Computed values

CuTcO4 [P3121] / r²SCAN+U / calculated direct band gap 1.69 eV / calculated E_g (with SOC) 1.61 eV